Simulation summary

the reaction MoOI2* → MoOI* + I* on Mo(321) | optB88-vdW//rev-vdW-DF2 (remark: the same calculation in rev-vdW-DF2 missed its lab check; a bond is so stretched that an adsorbate may be little more than its pieces) | forward activation barrier from the adsorbed reactant 0.04 eV
AlBr2I_ads → AlBrI_ads + Br_ads on aluminum-terminated Al3Ti(110) | rev-vdW-DF2 (remark: this method missed its lab check) | forward activation barrier from the adsorbed reactant 0.09 eV | transition-state energy referenced to the vapour-phase reactant -2.20 eV
CH3N(CH)CH2* dissociation into CH3NCH* and CH2* on Cu(111) | rev-vdW-DF2 (remark: this method missed its lab check) | forward activation barrier from the adsorbed reactant 1.35 eV
reaction Ir(EtCp)* → Ir* + (EtCp)* on Ir(211) | optB88-vdW//rev-vdW-DF2 (remark: the same calculation in rev-vdW-DF2 missed its lab check; the saddle has no imaginary mode on a rigid slab; the barrier may be too low, as DFT didn't follow the whole path; a much lower path may exist) | forward activation barrier from the adsorbed reactant 1.46 eV
the reaction W((CH3)3CN)2(N(CH3)2)2* → W(CH3C(CH2)(CH3)N)((CH3)3CN)(N(CH3)2)2* + H* on Si-terminated tetragonal WSi2(112) | optB88-vdW//rev-vdW-DF2 (remark: the same calculation in rev-vdW-DF2 missed its lab check) | forward activation barrier from the adsorbed reactant 1.77 eV | transition-state energy referenced to the vapour-phase reactant -1.15 eV
step with initial state cyclo[C(CHC)CHCHCHCH]* and final state CHCHCHC(CH)CHC* on Ru (0001) | rev-vdW-DF2 (remark: this method missed its lab check) | forward activation barrier from the adsorbed reactant 0.95 eV
elementary step CH3N(C)CH2CH2NCH2* → CH3N(C)CH2CH2NCH* + H* at the Al/Ni-terminated (110) surface of NiAl | optB88-vdW//rev-vdW-DF2 (remark: the same calculation in rev-vdW-DF2 missed its lab check) | forward activation barrier from the adsorbed reactant 0.60 eV
reaction Rh(Cp)* → Rh(cyclo[CCHCHCHCH])* + H* on Si-terminated MnP-type RhSi(011) (axes b < a < c) | r2SCAN+rVV10//rev-vdW-DF2 (remark: the same calculation in rev-vdW-DF2 missed its lab check; the barrier may be too low, as DFT didn't follow the whole path) | forward activation barrier from the adsorbed reactant 1.82 eV
surface reaction BHOC(CF3)(CHC(CF3)(O))(ads) → hfac(ads) + BH(ads) on Rh(211), hfac: hexafluoroacetylacetonate | RPBE//rev-vdW-DF2 (remark: further bonds break past the saddle) | forward activation barrier from the adsorbed reactant 0.65 eV
hydrogen transfer from adsorbed CH3N to the Si-terminated (10-11) surface of hexagonal MoSi2 to form adsorbed CH2N | optB88-vdW//rev-vdW-DF2 (remark: the same calculation in rev-vdW-DF2 missed its lab check) | forward activation barrier from the adsorbed reactant 0.91 eV
the reaction NH2NH* → NH2* + NH* on N/Ti-terminated TiN(100) | r2SCAN+rVV10//rev-vdW-DF2 (remark: the same calculation in rev-vdW-DF2 missed its lab check) | forward activation barrier from the adsorbed reactant 0.86 eV
reaction Mo(OH)* → Mo* + OH* on Mo/N-terminated β-Mo2N(001) | RPBE//rev-vdW-DF2 | forward activation barrier from the adsorbed reactant 1.17 eV
reaction Ir(cyclo[CCHCHCHCH])* → Ir* + cyclo[CCHCHCHCH]* on Si-terminated IrSi(011) (axes b < a < c) | r2SCAN+rVV10//rev-vdW-DF2 (remark: the same calculation in rev-vdW-DF2 missed its lab check; the saddle has no imaginary mode on a rigid slab) | forward activation barrier from the adsorbed reactant 1.79 eV
reaction Cu(hfac)2* → Cu(CF3C(O)CC(CF3)O)(hfac)* + H* on Al-terminated θ-CuAl2(001) precovered with 21.9 Cu per nm², 1.83 nm² cell, hfac: hexafluoroacetylacetonate | optB88-vdW//rev-vdW-DF2 (remark: the same calculation in rev-vdW-DF2 missed its lab check on clean surfaces' barriers; the surface itself rearranges; the layer rearranges into a lower form than its reference; it may split as it lands; counts from the reactant's rearranged layer; the layer is metastable) | forward activation barrier from the adsorbed reactant 1.49 eV
cyclo[CH(SiCl3)CHCHCHCH]* → cyclo[CH(SiCl2)CHCHCHCH]* + Cl* on δ-Ni2Si(100) with Ni termination, lattice axes ordered b < a < c | optB88-vdW//rev-vdW-DF2 (remark: the same calculation in rev-vdW-DF2 missed its lab check; the barrier may be too low, as DFT didn't follow the whole path) | forward activation barrier from the adsorbed reactant 1.27 eV | transition-state energy referenced to the vapour-phase reactant -0.91 eV
dissociation of adsorbed CH2C into adsorbed CH2 and adsorbed atomic carbon on the Si-terminated (111) surface of C54 TiSi2 | rev-vdW-DF2 (remark: this method missed its lab check) | forward activation barrier from the adsorbed reactant 1.28 eV